Computed values

We ran r2SCAN+rVV10 on the band of the Si-O stretch of OH bonded to Si (mixed with the motion of the slab's own bonds; the higher in wavenumber of 2 such; 3 modes per cell) at the reacting site after the step O-MoCl4* + BEt3 → O-MoEtCl3* + BEt2Cl (earlier: MoCl5 binds at O-H and loses Cl as HCl) on α-cristobalite SiO$_{2}$(101) slab bearing 4.9 single silanols (≡Si-OH) per square nanometer of surface (1.6 nm² cell) (remark: such values missed their lab check in r2SCAN+rVV10; the product may have lower forms) and found that its intensity-weighted harmonic frequency ΣI_iω_i/ΣI_i is 965 cm⁻¹ and its harmonic freq. (deuterated, H → D) is 938 cm⁻¹.

When the band of the Hf-O stretch of O bonded to three Hf and Si (one mode per cell) at the reacting site after the step O-H* + SiCl4 → O-SiCl3* + HCl on hydroxylated m-HfO$_{2}$($\bar{1}$11) (2.3 terminal OH and 2.3 μ-OH per nm²) (1.3 nm² cell) is calculated with r2SCAN+rVV10 (remark: such values missed their lab check in r2SCAN+rVV10; the product may have lower forms; less sure, as it couples to atoms that were held), the harm. freq. is 460 cm⁻¹ and the harmonic freq. (deuterated, H → D) is 458 cm⁻¹.

When the band of the rock of CH3 bonded to C (mixed with the twist of CH2 bonded to C and three Mo; the lower in wavenumber of 2 such; one mode per cell) at the reacting site before the step Et* + H* → C2H6 (earlier: C2H6 dissociates at a bond to H) on bare Mo(110) (1.1 nm² cell) is calculated with r2SCAN+rVV10 (remark: such values missed their lab check in r2SCAN+rVV10), the harm. freq. is 947 cm⁻¹ and the harmonic freq. (deuterated, H → D) is 700 cm⁻¹.

When the band of the Si-N stretch of NH2 bonded to Si (mixed with the wag of NH2 bonded to Si; the lower in wavenumber of 2 such; one mode per cell) at the reacting site before the step N-H* + SiMe3(NMe2) → N-SiMe3* + HNMe2 on amorphous Si$_{3}$N$_{4}$ with 4.3 NH$_{2}$/nm² and 4.3 NH/nm² (1.2 nm² cell) is calculated with PBEsol (remark: such values missed their lab check in r2SCAN+rVV10; one small patch, and a learned potential made the glass), the harm. freq. is 763 cm⁻¹.

When a boron–calcium defect pair (B$_{\mathrm{Ga}}$–Ca$_{\mathrm{Ga}}$) in alpha-gallium nitride (charge -1, Cs symmetry, local vibrational mode: the highest of 8 found about its light atoms, mainly a stretch of N-B) is calculated with PBEsol at r2SCAN's lattice (remark: the structure may be metastable in r2SCAN), the harm. freq. is 1053 cm⁻¹.

We ran rev-vdW-DF2 on the band of the symmetric Mo-F stretch of F bonded to Mo (mixed with the Al-O stretch of OH bonded to two Al; bend of OH bonded to two Al; one mode per cell) at the reacting site before the step O-H* + O-MoF5* → (O)2MoF4* + HF (earlier: MoF6 binds at O-H and loses F as HF) on hydroxylated α-Al2O3(0001), with 15.3 bridging OH per nm² (1.4 nm² cell) (remark: such values missed their lab check in r2SCAN+rVV10; less sure, as it couples to atoms that were held) and found that its harm. freq. is 668 cm⁻¹.

We ran PBEsol at r2SCAN's lattice on W on Hf's site next to interstitial O in HfZrO4 (Pc) (polar orthorhombic phase, Hf and Zr in alternate (001) planes, charge 0, at a 3-fold site of O, C1 symmetry, local vibrational mode: the highest of 2, mainly a stretch of W-O) (remark: its lab check passed, but had no case like this) and found that its harm. freq. is 823 cm⁻¹.

When the band of the skeletal bend at Hf bonded to three N and S (mixed with the skeletal bend at N bonded to two C and Hf; torsion of CH3 bonded to N; one mode per cell) at the reacting site after the step S-H* + Hf(NMe2)4 → S-Hf(NMe2)3* + HNMe2 on Ge(100)-(2×1) with coadsorbed SH and H (one pair per dimer, all SH along one edge of the dimer row) (1.3 nm² cell) is calculated with rev-vdW-DF2 (remark: the product may have lower forms), the harm. freq. is 312 cm⁻¹.

We ran rev-vdW-DF2 on the band of the rock of CH3 bonded to Al (mixed with the Al-C stretch of CH3 bonded to Al; 2 modes per cell) at the reacting site before the step Cl* + AlMe2* → AlMe2Cl (earlier: AlMe2Cl monomer dissociates at its bond to Cl) on Rh(111) (clean) (1.0 nm² cell) (remark: such values missed their lab check in r2SCAN+rVV10) and found that its intensity-weighted harmonic frequency ΣI_iω_i/ΣI_i is 639 cm⁻¹.

When Mg on Si's site next to S on C's site in 4H-SiC (P63mc) (4H polytype, charge +1, C3v symmetry, local vibrational mode: the 2nd highest of 2, mostly of atoms other than the defect's Mg, in a phonon gap) is calculated with RPBE at r2SCAN's lattice (remark: its lab check passed, but had no case like this), the harmonic vibrational frequency (96-site supercell, single k-point) is 661 cm⁻¹.

We ran PBEsol at r2SCAN's lattice on a hydrogen–hydrogen defect pair (H$_{\mathrm{i}}$–H$_{\mathrm{i}}$) in A-lanthanum oxide (charge 0, C2h symmetry, local vibrational mode: the 2nd highest of 4, mainly a rattling of the whole H2 molecule) and found that its harm. freq. is 776 cm⁻¹.

We ran r2SCAN on a lithium–nitrogen defect pair (Li$_{\mathrm{Ga}}$–N$_{\mathrm{O}}$) in β-gallium oxide (charge +1, at a 3-fold site of O and a 4-fold site of Ga, C1 symmetry, local vibrational mode: the only one, mainly a stretch of O-N) (remark: its lab check passed, but had no case like this) and found that its harm. freq. is 1316 cm⁻¹, its harmonic LVM frequency (defect nitrogen as ¹⁵N instead of ¹⁴N) is 1291 cm⁻¹ and its harmonic LVM frequency with one ¹⁶O located 1.28 Å from the defect N replaced by ¹⁸O is 1284 cm⁻¹.

We ran r2SCAN on a vacancy–hydrogen defect pair (V$_{\mathrm{Ge}}$–H$_{\mathrm{i}}$) in rutile germanium dioxide (#136) (charge -3, Cs symmetry, local vibrational mode: the highest of 2, mainly a stretch of O-H) and found that its harm. freq. is 3371 cm⁻¹, its harmonic LVM frequency ω after D-for-H substitution at the defect is 2456 cm⁻¹ and its harmonic LVM frequency with one ¹⁶O located 0.99 Å from the defect H replaced by ¹⁸O is 3360 cm⁻¹.

When the band of the skeletal bend at Si bonded to C, two O and Si (the 2nd highest in wavenumber of 3 such; one mode per cell) at the reacting site after the step Si-H* + SiPh(OMe)3 → Si-SiPh(OMe)2* + MeOH on Si(100)-(2×1), with one H on each dimer atom (1.2 nm² cell) is calculated with PBEsol (remark: the product may have lower forms), the harm. freq. is 415 cm⁻¹.

When a germanium–carbon defect pair (Ge$_{\mathrm{C}}$–C$_{\mathrm{i}}$) in cubic C (carbon) (#227) (charge -1, Cs symmetry, local vibrational mode: the 2nd highest of 5 found about its light atoms) is calculated with RPBE at r2SCAN's lattice (remark: the defect has a further local mode, which wasn't calculated), the harm. freq. is 1617 cm⁻¹.

When the band of the umbrella of CH3 bonded to Si (3 modes per cell) at the reacting site after the step SiHMe3 → SiMe3* + H* on bare Ir(111) (1.0 nm² cell) is calculated with PBEsol (remark: such values missed their lab check in r2SCAN+rVV10; the product may have lower forms), the intensity-weighted harmonic frequency ΣI_iω_i/ΣI_i is 1197 cm⁻¹.